DFT results

Calculations on SrZn4 (I4/mmm) with DFT-HSE06 yield a lowest optical phonon at the zone centre (negative if imaginary) of 74.77 cm⁻¹. With PET-OMat-S (machine-learned potential), we obtain for ScGaN2 (No. 166) a lowest optical phonon at the zone centre (negative if imaginary) of 119.3 cm⁻¹, a mean lattice thermal conductivity at 300 K of 8.121 W/(m K), a lattice thermal conductivity across the c axis at 300 K of 8.514 W/(m K), a lattice thermal conductivity along the c axis at 300 K of 7.333 W/(m K) and a mean lattice thermal conductivity at 300 K with a single isotope of each element of 8.150 W/(m K). Calculations on Ge3Si (No. 187) with DFT-PBEsol yield a lowest optical phonon at the zone centre (negative if imaginary) of 49.34 cm⁻¹, a mean lattice thermal conductivity at 300 K of 37.10 W/(m K), a lattice thermal conductivity across the c axis at 300 K of 42.18 W/(m K) and a mean lattice thermal conductivity at 300 K with a single isotope of each element of 41.22 W/(m K). Calculations on PtCoO2 (R-3m) (+3% biaxial strain in the (10-10) plane, other dimensions held) with PET-OMat-S (machine-learned potential) yield a lowest optical phonon at the zone centre (negative if imaginary) of 150.2 cm⁻¹. With DFT-PBEsol, we obtain for TiIr2In (No. 225) a lowest optical phonon at the zone centre (negative if imaginary) of 59.81 cm⁻¹. With DFT-HSE06, we obtain for ZnSn2C3N6 (C2/m) (at 16 GPa) a lowest optical phonon at the zone centre (negative if imaginary) of -213.2 cm⁻¹. With DFT-HSE06, we obtain for B2PAs (No. 115) (+1.5% equibiaxial strain in (100), other strain components zero) a lowest optical phonon at the zone centre (negative if imaginary) of 261.6 cm⁻¹. With PET-OMat-S (machine-learned potential), we obtain for ZrV5 (No. 65) a lowest optical phonon at the zone centre (negative if imaginary) of 96.01 cm⁻¹. Calculations on IrN2 (P21/c) (+2.4% uniaxial strain along [010]) with DFT-PBEsol yield a lowest optical phonon at the zone centre (negative if imaginary) of 173.1 cm⁻¹. With DFT-r2SCAN, we obtain for KNa4Br5 (R-3m) (on the lattice of KNa4Cl5) a lowest optical phonon at the zone centre (negative if imaginary) of 55.71 cm⁻¹. Calculations on Li2ScO6Cl (No. 148) with MACE-MPA-0 (machine-learned potential) yield a lowest optical phonon at the zone centre (negative if imaginary) of -185.4 cm⁻¹. Calculations on chalcopyrite CuInTe2 with DFT-PBEsol yield a lowest optical phonon at the zone centre (negative if imaginary) of 48.08 cm⁻¹, a mean lattice thermal conductivity at 300 K of 8.384 W/(m K), a lattice thermal conductivity across the c axis at 300 K of 8.495 W/(m K), a lattice thermal conductivity along the c axis at 300 K of 8.162 W/(m K) and a mean lattice thermal conductivity at 300 K with a single isotope of each element of 8.510 W/(m K). In the lab, it shows a thermal conductivity of 4.9 W/(m K) (chalcopyrite, 300 K). Calculations on TaNb4Mo (Cmmm) (+2% uniaxial strain along [100]) with DFT-r2SCAN yield a lowest optical phonon at the zone centre (negative if imaginary) of 115.2 cm⁻¹. With PET-OMAD-S (machine-learned potential), we obtain for Zr4RuCu (No. 65) (+1% equibiaxial strain in (100)) a lowest optical phonon at the zone centre (negative if imaginary) of 87.80 cm⁻¹. With DFT-HSE06, we obtain for Pb2GeTe2F2 (No. 115) a lowest optical phonon at the zone centre (negative if imaginary) of -31.69 cm⁻¹. Calculations on InPS2Se2 (C2) with r2SCAN+D3(BJ) yield a lowest optical phonon at the zone centre (negative if imaginary) of 54.74 cm⁻¹, a mean electronic relative permittivity of 5.921 and a long-wavelength refractive index (mean over directions) of 2.433. Calculations on Co2NiCu3Sn6 (No. 148) (under 4 GPa pressure) with DFT-r2SCAN yield a lowest optical phonon at the zone centre (negative if imaginary) of 82.93 cm⁻¹. Calculations on MgCd7SSe7 (P3m1) (-0.5% biaxial strain in the (0001) plane) with PET-OMAD-S+D3(BJ) (machine-learned potential) yield a lowest optical phonon at the zone centre (negative if imaginary) of 14.54 cm⁻¹. With DFT (LDA), we obtain for SnSe (No. 156) (+1.2% equibiaxial strain in (0001)) (remark: doubtful: it relaxed to a cell whose proportions differ from the given one's by over 8%) a lowest optical phonon at the zone centre (negative if imaginary) of 134.7 cm⁻¹. With DFT-r2SCAN, we obtain for Pb2STe (I-42d) a lowest optical phonon at the zone centre (negative if imaginary) of -28.05 cm⁻¹. Calculations on Sc2PbSnO6 (No. 146) (+2% equibiaxial strain in (0001)) with DFT-PBEsol yield a lowest optical phonon at the zone centre (negative if imaginary) of 76.65 cm⁻¹. With DFT-PBEsol, we obtain for Rh4Ni2AlIn5 (No. 139) a lowest optical phonon at the zone centre (negative if imaginary) of 79.65 cm⁻¹. With DFT-PBEsol, we obtain for TiCo2Ni (No. 123) a lowest optical phonon at the zone centre (negative if imaginary) of 197.4 cm⁻¹. Calculations on full-Heusler HfPd2Sn with DFT-HSE06 yield a lowest optical phonon at the zone centre (negative if imaginary) of 93.72 cm⁻¹.